Mg₃S₅Sn₃Te [#156]
functional: MACE-MPA-0 (machine-learned potential)
energy of formation: -0.80 eV per atom

Ag2GeS3 [Cmc21]
functional: r2SCAN
energy of formation: -0.32 eV per atom
lab value: formation enthalpy -198 kJ/mol (298 K, EMF)

Cs₃La₃S₅Te [#8]
functional: LDA
remark: doubtful: it includes the strain energy of another functional's geometry
energy of formation: -1.86 eV per atom

Hg2Pb2TeSe3 [Fmm2]
functional: PBEsol
energy of formation: -0.17 eV per atom

CsI₆SrTl [#149]
functional: LDA
remark: doubtful: it includes the strain energy of another functional's geometry
energy of formation: -1.28 eV per atom

Al₃Rh [#223]
functional: HSE06
remark: doubtful: it includes the strain energy of another functional's geometry
energy of formation: -0.74 eV per atom

Pb3SSe2 [P-3m1]
functional: r2SCAN
energy of formation: -0.68 eV per atom

Cd₂SeTe [#122]
functional: PBEsol
energy of formation: -0.47 eV per atom

InZr₃ [#223]
functional: PBEsol
energy of formation: -0.28 eV per atom

C₂SiTa₂V [#107]
functional: optB86b-vdW
remark: doubtful: it includes the strain energy of another functional's geometry
energy of formation: -0.28 eV per atom

CaGeHNi [#129]
functional: r2SCAN
energy of formation: -0.57 eV per atom

MoTa₂W₂ [#107]
functional: AM05
remark: doubtful: it includes the strain energy of another functional's geometry
energy of formation: -0.12 eV per atom

GaIn₃S₄Te₂ [#8]
functional: PBEsol
energy of formation: -0.49 eV per atom

K6OTe2 [Fm-3m]
functional: HSE06
energy of formation: -1.08 eV per atom

Rb2CdSnBr6 [R3]
functional: AM05
energy of formation: -1.38 eV per atom

Cu3AsTe2Se2 [C2]
functional: HSE06
energy of formation: -0.18 eV per atom

PbSSe₂Sn₂ [#164]
functional: PBEsol
energy of formation: -0.47 eV per atom

Ba₃GaO₅ [#140]
functional: LAK
remark: doubtful: it includes the strain energy of another functional's geometry
energy of formation: -2.57 eV per atom

GeMg₂O₈SnZn₂ [#12]
functional: r²SCAN+D3(BJ)
remark: doubtful: it includes the strain energy of another functional's geometry
energy of formation: -2.17 eV per atom

B₂Fe₃Pt [#42]
functional: vdW-DF
remark: doubtful: it includes the strain energy of another functional's geometry
energy of formation: -0.13 eV per atom

HfMoNiTi [#99]
functional: rSCAN
remark: doubtful: it includes the strain energy of another functional's geometry
energy of formation: -0.26 eV per atom

AgGaPt₂ [#123]
functional: TM
energy of formation: -0.42 eV per atom

LaMgNO [#123]
functional: LDA
energy of formation: -1.97 eV per atom

Al₂Cu₂Ru [#156]
functional: MS2
remark: doubtful: it includes the strain energy of another functional's geometry
energy of formation: -0.14 eV per atom